Within r2SCAN+rVV10, neutral antisite sulfur on the selenium sublattice (site 1 of 2) in rhombohedral Pt3Se4S2 (R3) (36-atom cell, from the pure elements) (remark: doubtful: it includes the strain energy of another functional's geometry) is found to have a defect formation enthalpy ΔHf of -0.11 eV.
Within PET-OMAD-S (machine-learned potential), a neutral N interstitial in Au2Cu (P-3m1) (27-atom cell, Au-rich) is found to have a defect formation enthalpy ΔHf of 2.36 eV.
A neutral hydrogen interstitial in tetragonal InHF2 (P4/mmm) (32-atom cell, from the pure elements) was studied in DFT (PBE), where its defect formation enthalpy ΔHf equals 2.33 eV.
A neutral cobalt-site vacancy (site 1 of 2) in hexagonal TiMoCo6 (P-6m2) (24-atom cell, from the pure elements) was studied in SevenNet-0 (machine-learned potential), where its defect formation enthalpy ΔHf equals 1.49 eV.
Within WC, a neutral carbon-site vacancy in monoclinic calcium cyanamide (C2/m) (under -0.5% of biaxial strain in the (0001) plane, 32-atom cell, from the pure elements) (remark: doubtful: it includes the strain energy of another functional's geometry) is found to have a defect formation enthalpy ΔHf of 3.00 eV.
Within RPBE, neutral antisite platinum on the zirconium sublattice in orthorhombic ZrPtSi (Pnma) (24-atom cell, from the pure elements) (remark: doubtful: it includes the strain energy of another functional's geometry) is found to have a defect formation enthalpy ΔHf of 2.45 eV.
Within DFT (PBE), a neutral molybdenum-site vacancy in trigonal WMoSTe3 (P3m1) (24-atom cell, from the pure elements) (remark: doubtful: it includes the strain energy of another functional's geometry) is found to have a defect formation enthalpy ΔHf of 3.47 eV.
Within revPBE, a neutral silicon-site vacancy (site 3 of 5) in trigonal Ge3Si5 (P3m1) (32-atom cell, Si-rich) (remark: doubtful: it includes the strain energy of another functional's geometry) is found to have a defect formation enthalpy ΔHf of 2.06 eV.
Within DFT (PBEsol), a neutral oxygen interstitial in orthorhombic aluminum niobate (Pbcn) (48-atom cell, from the pure elements) is found to have a defect formation enthalpy ΔHf of 2.34 eV.
Within DFT (PBEsol), a neutral antimony interstitial in B1 yttrium antimonide (32-atom cell, Y-rich) is found to have a defect formation enthalpy ΔHf of 6.26 eV.
A neutral niobium interstitial in hexagonal NbWTe4 (P-6m2) (24-atom cell, from the pure elements) was studied in rev-vdW-DF2, where its defect formation enthalpy ΔHf equals 1.21 eV.
Within LAK, a neutral silicon-site vacancy in monoclinic SnSi2O6 (C2/c) (36-atom cell, from the pure elements) (remark: doubtful: it includes the strain energy of another functional's geometry) is found to have a defect formation enthalpy ΔHf of 15.71 eV.
Within PBE+D3, a neutral Ga vacancy (site 2 of 6) in Ga6PAs2Sb3 (Pm) (24-atom cell, from the pure elements) (remark: doubtful: it includes the strain energy of another functional's geometry) is found to have a defect formation enthalpy ΔHf of 1.47 eV.
Within DFT (PBEsol), a neutral boron-site vacancy in orthorhombic BC2As (Pmm2) (under +1% of biaxial strain in the (100) plane, 32-atom cell, from the pure elements) is found to have a defect formation enthalpy ΔHf of 1.08 eV.
Within PET-OMat-S+D3(BJ) (machine-learned potential), a neutral tellurium-site vacancy (next to 2 Mg and 2 Zn) in orthorhombic MgZn2Te3 (Imm2) (30-atom cell, from the pure elements) is found to have a defect formation enthalpy ΔHf of 3.08 eV.
A neutral Si vacancy (next to 3 Co and 1 Ni) in V2CoNiSi2 (R3m) (24-atom cell, from the pure elements) was studied in DFT (PBEsol), where its defect formation enthalpy ΔHf equals 3.27 eV.
Within vdW-DF2, a neutral nitrogen interstitial in monoclinic SnGe3Si2N8 (Pm) (28-atom cell, from the pure elements) (remark: doubtful: it includes the strain energy of another functional's geometry) is found to have a defect formation enthalpy ΔHf of 4.84 eV.
A neutral titanium-site vacancy in rock-salt titanium nitride (Fm-3m) (32-atom cell, N-rich) was studied in MACE-MPA-0 (machine-learned potential), where its defect formation enthalpy ΔHf equals 0.02 eV.
A neutral O vacancy (site 6 of 6) in AlGa3O6 (Cm) (30-atom cell, from the pure elements) was studied in revTPSS (remark: doubtful: it includes the strain energy of another functional's geometry), where its defect formation enthalpy ΔHf equals 4.78 eV.
Within DFT (PBE), a neutral zinc-site vacancy (next to 4 Se) in hexagonal Zn3SSe2 (P63mc) (36-atom cell, from the pure elements) is found to have a defect formation enthalpy ΔHf of 3.21 eV.
Within MACE-MPA-0 (machine-learned potential), neutral antisite scandium on the copper sublattice (6-fold site) in monoclinic Cu2ScAlO4 (P2/m) (32-atom cell, from the pure elements) is found to have a defect formation enthalpy ΔHf of -2.68 eV.
Within DFT (PBE), a neutral indium-site vacancy (site 1 of 3) in monoclinic In3GaAl2N6 (Cm) (36-atom cell, from the pure elements) is found to have a defect formation enthalpy ΔHf of 5.88 eV.
Within SevenNet-l3i5 (machine-learned potential), a neutral palladium-site vacancy in tetragonal Fe2PtPd (I4/mmm) (32-atom cell, from the pure elements) is found to have a defect formation enthalpy ΔHf of 1.94 eV.
Within r2SCAN+rVV10, neutral interstitial hydrogen in monoclinic HfZr4C2N3 (Cm) (30-atom cell, from the pure elements) is found to have a defect formation enthalpy ΔHf of 1.30 eV.
Within DFT (PBE), a neutral selenium-site vacancy (6-fold site) in a sheet of Sc4Se3Te3 (20-atom cell, from the pure elements) is found to have a defect formation enthalpy ΔHf of 3.92 eV.
A neutral aluminum-site vacancy in triclinic AlBNAs (P1) (36-atom cell, from the pure elements) was studied in DFT (r2SCAN) (remark: doubtful: it includes the strain energy of another functional's geometry), where its defect formation enthalpy ΔHf equals -0.63 eV.
Within LAK, a neutral aluminum-site vacancy (next to 3 Al and 8 Cu) in triclinic AlCu (P-1) (30-atom cell, Al-rich) (remark: doubtful: it includes the strain energy of another functional's geometry) is found to have a defect formation enthalpy ΔHf of 1.56 eV.
Within DFT (PBE), a neutral O interstitial in rutile SnO2 (P42/mnm) (24-atom cell, Sn-rich) is found to have a defect formation enthalpy ΔHf of 4.86 eV.
Neutral antisite nickel on the palladium sublattice in tetragonal FePdNi2 (P4/mmm) (32-atom cell, from the pure elements) was studied in DFT (r2SCAN), where its defect formation enthalpy ΔHf equals 0.06 eV.
Within DFT (PBE), a neutral oxygen interstitial in rhombohedral Sc2InAlO6 (R3) (40-atom cell, from the pure elements) is found to have a defect formation enthalpy ΔHf of 2.00 eV.
Neutral antisite arsenic on the niobium sublattice (site 1 of 2) in trigonal NbMoAs2 (P-3m1) (32-atom cell, from the pure elements) was studied in DFT (PBE) (remark: doubtful: it includes the strain energy of another functional's geometry), where its defect formation enthalpy ΔHf equals 3.39 eV.
A neutral H interstitial in cubic Laves phase LuAl2 (Fd-3m) (24-atom cell, Al-rich) was studied in DFT (r2SCAN), where its defect formation enthalpy ΔHf equals 0.14 eV.